Calculated properties

Ni5AsTeSe (Cmcm) | DFT (LDA) | density of states within about 0.4 eV of the Fermi level: 0.756 states/eV per atom
strontium cobalt silicide SrCoSi (P4/nmm), neutral interstitial N (N_i), supercell size: 24 atoms | r²SCAN-L | density of states within about 0.4 eV of the Fermi level: 0.561 states/eV per atom
lithium copper arsenide Li2CuAs (P-3m1), neutral vacancy on the Cu sublattice (VCu), supercell size: 32 atoms | DFT-PBEsol | density of states within about 0.4 eV of the Fermi level: 0.112 states/eV per atom
Cu3InO6 (Cmmm), Ag substituting for Cu (4-fold site), 1 in 9 | DFT-PBEsol | density of states within about 0.4 eV of the Fermi level: 0.611 states/eV per atom | spin polarisation near the Fermi level: -0.44 % | net spin moment of the cell: 2.136 μB | largest spin moment on one atom: 0.321 μB
Hf2Zr5NbN8 (P2/m) | DFT-r2SCAN | density of states within about 0.4 eV of the Fermi level: 0.311 states/eV per atom
La-Ru-Pd-Al compound LaRuPd2Al4 (R-3m) | DFT (LDA) | density of states within about 0.4 eV of the Fermi level: 0.437 states/eV per atom
Hf-Cu-Zn compound HfCu4Zn (F-43m), neutral vacancy on the Hf sublattice (VHf), supercell size: 24 atoms | GAM | density of states within about 0.4 eV of the Fermi level: 0.424 states/eV per atom
Ta-Rh-Al compound TaRhAl2 (P4/mmm), Ta-site W (WTa), 1 of 8 replaced | TPSS | density of states within about 0.4 eV of the Fermi level: 0.362 states/eV per atom
titanium aluminum carbide Ti3AlC (Cmcm), neutral interstitial Al (Al_i), supercell size: 30 atoms | DFT-PBEsol | density of states within about 0.4 eV of the Fermi level: 0.675 states/eV per atom
In-Al compound InAl8 (I4/mmm), neutral In antisite on the Al site (InAl) (next to 10 Al and 2 In), supercell size: 27 atoms | r²SCAN+SOC (remark: doubtful) | density of states within about 0.4 eV of the Fermi level: 0.418 states/eV per atom
yttrium palladium zinc silicide Y2Pd4ZnSi3 (P-4m2), neutral vacancy on the Pd sublattice (VPd) (site 1 of 3), supercell size: 30 atoms | DFT-PBEsol | density of states within about 0.4 eV of the Fermi level: 0.514 states/eV per atom
W-Rh-Co compound WRh2Co (Amm2) | DFT-PBEsol | density of states within about 0.4 eV of the Fermi level: 0.724 states/eV per atom | spin polarisation near the Fermi level: -3.30 % | largest spin moment on one atom: 0.659 μB
Ca3Cu7Ga2 (C2/m) | DFT-HSE06 | density of states within about 0.4 eV of the Fermi level: 0.377 states/eV per atom
scandium indium nitride Sc6In2N (Fm-3m), neutral interstitial Kr (Kr_i), supercell size: 36 atoms | DFT-PBEsol | density of states within about 0.4 eV of the Fermi level: 0.794 states/eV per atom
Sr-Pd-Au-Ga compound SrPdAuGa2 (Cmme), neutral Pd antisite on the Ga site (PdGa) (4-fold site), supercell size: 30 atoms | DFT-PBEsol | density of states within about 0.4 eV of the Fermi level: 0.501 states/eV per atom
Ca-Cu-Zn compound CaCu2Zn3 (P6/mmm) | r²SCAN+SOC | density of states within about 0.4 eV of the Fermi level: 0.422 states/eV per atom
Co-Ni-Al compound Co2NiAl (I-4m2), neutral Al antisite on the Co site (AlCo) (site 1 of 2), supercell size: 32 atoms | DFT-HSE06 | density of states within about 0.4 eV of the Fermi level: 0.333 states/eV per atom | spin polarisation near the Fermi level: -19.53 % | net spin moment of the cell: 27.58 μB | largest spin moment on one atom: 1.901 μB
lanthanum manganese ruthenium phosphide LaMnRuP2 (I-4m2), neutral interstitial P (P_i), supercell size: 25 atoms | DFT-r2SCAN | density of states within about 0.4 eV of the Fermi level: 0.577 states/eV per atom
Hf-Zr-Ti-Pd compound HfZr3Ti4Pd4 (I4mm) | DFT-r2SCAN | density of states within about 0.4 eV of the Fermi level: 0.716 states/eV per atom | energy of mixing from ZrTiPd and HfTiPd in the P4/mmm structure: 0.040 meV/atom
platinum nickel lead oxide PtNiPb2O6 (R3) | DFT-r2SCAN (remark: not the ground state) | density of states within about 0.4 eV of the Fermi level: 0.235 states/eV per atom | spin polarisation near the Fermi level: -12.72 % | largest spin moment on one atom: 1.633 μB
La5Pb3Sb (P63/mcm), neutral Pb vacancy, 36-atom cell | DFT-HSE06 | density of states within about 0.4 eV of the Fermi level: 0.637 states/eV per atom
Ti2Rh (I4/mmm), Na substituting for Rh, 1 in 9 | DFT-PBEsol | density of states within about 0.4 eV of the Fermi level: 0.685 states/eV per atom
NbMoS4, sheet, under +4% of biaxial strain in its plane | optB86b-vdW | density of states within about 0.4 eV of the Fermi level: 0.513 states/eV per atom
W-Pd compound WPd4 (I4/m) | DFT (LDA) | density of states within about 0.4 eV of the Fermi level: 0.678 states/eV per atom